Calculated properties

formula	symmetry	method	optical absorption per unit volume of a small spherical particle in water between 400 and 700 nm [μm²/μm³]	optical absorption per unit volume of a small spherical particle in water between 700 and 1350 nm [μm²/μm³]
Al2 Cu2 Sr1	P4/nmm, No. 129	r2SCAN meta-GGA	30	4.2
Ni1 Pd3 Se4	P42/m, No. 84	r2SCAN meta-GGA	15	3.6
Hf4GeP	P4/mcc	r2SCAN meta-GGA	14	4.6
VMnRh4Ga2	P4/mmm	r2SCAN meta-GGA	11	4.0
ZrTi5C3	C2/m	r2SCAN meta-GGA	14	7.4
CaCuGa	Imm2	r2SCAN meta-GGA	21	4.3
Mn7 N2 Sn1	P4/mmm, No. 123	r2SCAN meta-GGA	17	6.9
As3 Ba1 Ni3	Pm-3n, No. 223	r2SCAN meta-GGA	39	4.0
EuAu2Si2	I4/mmm	r2SCAN meta-GGA	16	8.2
Ba1 Hg4	I4/mmm, No. 139	r2SCAN meta-GGA	18	4.7
YNi2GeP	I4mm	r2SCAN meta-GGA	17	7.9
D019 MoIr3	-	r2SCAN meta-GGA	5.9	3.4
Fe1 Hf1 Ir1 Zr1	F-43m, No. 216	r2SCAN meta-GGA	13	5.3
Ca2 Rh1 Sn2	C2/m, No. 12	r2SCAN meta-GGA	22	7.7
Al2 Ga1 La8	C2/m, No. 12	r2SCAN meta-GGA	14	4.0
Zr4Os2N	Fd-3m	r2SCAN meta-GGA	12	3.7
Ca4 In2 N1	I41/amd, No. 141	r2SCAN meta-GGA	17	4.7
Rh5 Si3	Pbam, No. 55	r2SCAN meta-GGA	14	4.5
Pd2 Sr3	P4/mbm, No. 127	r2SCAN meta-GGA	28	6.9
Al2 Ga3 Y1	C2/c, No. 15	r2SCAN meta-GGA	9.2	2.9
Cu1 Nb1 Pd1	P-6m2, No. 187	r2SCAN meta-GGA	11	4.8
Ge1 Ir2 Zr2	C2/c, No. 15	r2SCAN meta-GGA	12	4.8
Pd1 Ru4 Ti5	P4/mmm, No. 123	r2SCAN meta-GGA	7.6	4.3
B1 C1 Hf4 S2	P2/m, No. 10	r2SCAN meta-GGA	17	7.7